Calculated properties

HSE06 run on Sn2Pd4Ca (101) (#140), 8.7 Å film finished: workfunction = 4.1 eV
PBEsol+SOC run on CoCNO2H5Cl2 (#15) finished: highest spin magnetic moment among all atomic sites = 2.519 μ_B, maximum absolute local orbital moment = 0.358 μ_B
SevenNet-l3i5 (machine-learned potential) run on Sr2CaPbTe4 (P2/m), neutral Pb vacancy, 32-atom cell, from the pure elements finished: ΔEf = 1.4 eV
PBEsol run on RuCaP, (100) film, about 12 Å thick (on the ordered crystal's own axes), with La for the outermost Ca finished: density of states within about 0.2 eV of the Fermi energy = 0.553 states/eV per atom
r2SCAN run on In5NP3As (Cm) finished: length of lattice vector a = 21.32 Å, lattice constant b = 4.069 Å, c lattice constant = 5.706 Å, crystallographic density Dx = 5.263 g/cm³, mean nearest-neighbour distance = 2.415 Å, β angle of the conventional unit cell = 105.5 degrees
HISS run on Ca2NH (11-20) (#166), 10.6 Å film finished: CBM depth below vacuum = 1.3 eV
WC run on PtLa2As (110) (#63), 8.1 Å film finished: workfunction = 1.8 eV
HSE06 run on In4La2CaSr (#166), Ga incorporated on the In sublattice (14-fold site), 1 in 16 finished: density of states within about 0.4 eV of the Fermi energy = 0.542 states/eV per atom
r2SCAN run on Ag2V3 (#139) finished: density of states within about 0.4 eV of the Fermi energy = 0.771 states/eV per atom
SCAN run on SnGe8Si3 (Pmm2), neutral Ge vacancy (site 6 of 8), 24-atom cell, from the pure elements finished: ΔEf = 1.9 eV
PBEsol run on SnPo (F-43m) finished: formation enthalpy = 0.2 eV per atom
MS-B86bl run on Ga2InN2As (100) (#44), 5.2 Å film (remark: doubtful: it includes the strain energy of another functional's geometry) finished: γ_surf = 0.7 J/m2
r2SCAN run on TiRuO3 (R-3) finished: length of lattice vector a = 5.265 Å, c lattice constant = 12.98 Å
optB88-vdW run on CrZrB (#129), neutral B self-interstitial, 24-atom cell, from the pure elements (remark: doubtful: it includes the strain energy of another functional's geometry) finished: ΔEf = 1.0 eV
MACE-MPA-0 (machine-learned potential) run on In3Ag2 (100) (#12), 9.0 Å film finished: γ_surf = 0.4 J/m2
PBEsol run on MgPt2Ga (P63/mmc) finished: minimum optical phonon frequency ω_min at the Γ point (imaginary modes negative) = 54.06 cm-1